Simulation summary

[rev-vdW-DF2] Ba2Al2GeSi in Pmm2: density = 4.29 g/cm³, states at Fermi level = 0.52 per eV per atom
[r2SCAN+rVV10] Ca2In in Pnma: share of sunlight that a flat surface absorbs = 42 %, plasmonic quality −ε1/ε2 at 300 nm = 0.14, ratio of the second-greatest to the greatest of the three principal plasma energies = 0.90
[r2SCAN+D4] Cd2SCl2 in P3m1: formation energy = -1.0 eV per atom
[DFT (r2SCAN)] K3Ta3O6(BO3)2 in P-62m: electronic permittivity = 3.87, lowest optical vibration at Γ = 52 cm⁻¹, highest vibration at Γ, with the longitudinal shift = 1417 cm⁻¹, mean frequency of the polar vibrations = 118 cm⁻¹
[r2SCAN, for the best-conducting or the mean polarisation] CaNiAu2 in Cmcm (remark: above a zero of ε1 at 4.18 eV that is too damped to count): energy of the lowest plasmon for the best-conducting or the mean polarisation = 8.92 eV
[r2SCAN, from the optical spectrum] CaCd3 in Pm-3m: plasma energy of the free electrons = 7.49 eV
[anisotropic Eliashberg theory in PBEsol] Lu2PdPt in Fm-3m: superconducting temperature by anisotropic Eliashberg theory = 0.0 K
[vdW-DF3-opt2] rock-salt SnTe in Fm-3m: density = 6.36 g/cm³, energy above competing phases = -62 meV/atom, states at Fermi level = 0.00 per eV per atom; vs observed: density 6.445 g/cm³ (single crystal, 300 K)
[r2SCAN+rVV10, averaged at 300 K] AcCrS3 in R-3c: mean hole mass = 0.39 mₑ
[hybrid DFT (HSE06)] InI in Fm-3m: calculated least direct gap = 1.53 eV
[rev-vdW-DF2] PbThI6 in R3: formation energy = -1.0 eV per atom
[r2SCAN+rVV10] demicheleite-(I) (bismuth sulfide iodide): lowest optical vibration at Γ = 27 cm⁻¹, highest vibration at Γ, with the longitudinal shift = 300 cm⁻¹, mean frequency of the polar vibrations = 49 cm⁻¹
[r2SCAN, harmonic] titanium mononitride in P6_3/mmc: lowest optical phonon at Γ (negative if imaginary) by r2SCAN = 116 cm⁻¹, highest phonon at Γ without the LO shift by r2SCAN = 594 cm⁻¹, lowest phonon among the waves that double the cell (negative if imaginary) by r2SCAN = 65 cm⁻¹, most imaginary phonon (negative, or 0 if there is none) by r2SCAN = 0 cm⁻¹, top of the phonon spectrum by r2SCAN = 614 cm⁻¹, mean phonon frequency by r2SCAN = 397 cm⁻¹
[DFT (r2SCAN)] Sc2TcZn3 in R-3m: density = 6.48 g/cm³, cohesive energy = 3.49 eV/atom, states at Fermi level = 0.491 per eV per atom
[DFT (PBEsol)] Re3B2 in P-3m1: logarithmic mean energy of the phonons that couple = 17.3 meV, London penetration depth without defects = 43 nm, coherence length without defects = 92 nm, spread of the superconducting gap over the Fermi surface = 34 %, product of λ and the phonons' mean square energy = 481 meV²
[hybrid DFT (HSE06)] KTaO2 in P-6m2: calculated least direct gap = 2.40 eV
[hybrid DFT (HSE06)] HfSi17N24 in Pm: calculated band gap = 5.1 eV
[DFT (r2SCAN)] LiCuBeSe2 in P-4m2: magnetic moment = 0.0 μB per atom
[phonons at Γ and the response to a field (r2SCAN)] spinel ZnGa2O4 in Fd-3m, temperature: 300, bands: hse06, carriers: holes, doping: 19: static permittivity, as AMSET was given it = 10.5, polar phonon's effective energy = 76 meV
[DFT (r2SCAN)] TiAuAl in P6_3/mmc: volume = 16 Å³ per atom
[G0W0 from r2SCAN (with r2SCAN's spin-orbit coupling added)] CaCdZnP2 in P2_1/m: calculated least direct gap by G0W0 with spin-orbit coupling = 1.59 eV, calculated excess of the least direct gap over the band gap by G0W0 with spin-orbit coupling = 0.00 eV
[DFT (PBEsol)] La2Ru3Sn in R-3m: magnetic moment = 0.0 μB per atom
[r2SCAN+rVV10] Rb2NaSbCl6 in Fm-3m: formation energy = -1.8 eV per atom
[r2SCAN, from the optical spectrum] SrNiSi3 in I4mm: plasma energy of the free electrons = 4.85 eV